KTlO2 (R-3m, no. 166)
functional: GGA-PBEsol
lowest optical phonon at the zone centre (negative if imaginary): 103.5 cm⁻¹

InTi2C (R3m), on the lattice of MgTi2C
functional: GGA-PBEsol
lowest optical phonon at the zone centre (negative if imaginary): 79.41 cm⁻¹